1. (2×1) Si(100) with H on every dimer atom, one each, etch step Cl2(g) → Cl (on a further Si and a further Si) + Cl (on a further Si), with the surface's Si-Si parted (the first reaction of Cl2 near the Si-Si back bond of (*Si)SiCl3; once the site has reacted with 2 HCl), 1.18 nm² cell: RPBE//r2SCAN+rVV10 (remark: not checked against measurements) adsorption energy of the unreacted molecule (negative = exothermic) 0.19 eV, product energy with respect to the separated reactants 0.35 eV
2. (101)-oriented α-cristobalite SiO₂ with 4.9 single surface silanol groups per square nanometer, etch step (*O)3SnF + HF(g) → (*O)2SnF2···*OH (HF adding across the Sn-O back bond; Sn in place of the reacting Si atom), 1.63 nm² cell: RPBE//r2SCAN+rVV10 (remark: not checked against measurements; a lower adsorbed state, with the proton already passed, may exist) adsorption energy of the pre-reaction complex (negative if exothermic) -0.11 eV